First-principles data

When the reaction O-Hf(C5H5)(NMe2)2* + O3 → O-Hf(NMe2)2(C5H5O3)* (oxidant's insertion; following O-H* + HfCp(NMe2)3 → O-Hf(C5H5)(NMe2)2* + HNMe2; the grafted Hf is bonded to one O of the surface) on α-cristobalite SiO2(101) with 4.9 single silanols per nm² (1.63 nm² cell) is calculated with transition-state theory on rev-vdW-DF2//r²SCAN+rVV10 (remark: not checked against measurements; a lower path may exist; a spin crossing wasn't calculated; an electron probably moves on adsorption; its electronic state is in doubt; one determinant describes ozone poorly; the surface has already gained unpaired spins), the log10 of the rate constant of crossing the barrier in s⁻¹ (from the adsorbed state, 100 °C) is 6.4, the log10 of the rate constant of crossing the barrier in s⁻¹ (from the adsorbed state, 200 °C) is 7.5, the log10 of the rate constant of crossing the barrier in s⁻¹ (from the adsorbed state, 300 °C) is 8.2 and the log10 of the rate constant of crossing the barrier in s⁻¹ (from the adsorbed state, 400 °C) is 8.7.

We ran transition-state theory on rev-vdW-DF2//r²SCAN+rVV10 on the etch step (*Si)GeBr3 → *SiBr + GeBr2(g) (GeBr2 leaving) on Si(111) with a full layer of H, one on each top Si atom (1.15 nm² cell) (remark: r2SCAN+rVV10 missed its lab check on barriers) and found that its log10 of the rate constant of crossing the barrier in s⁻¹ (25 °C) is -2.0, its log10 of the rate constant of crossing the barrier in s⁻¹ (250 °C) is 4.4 and its log10 of the rate constant of crossing the barrier in s⁻¹ (600 °C) is 7.8.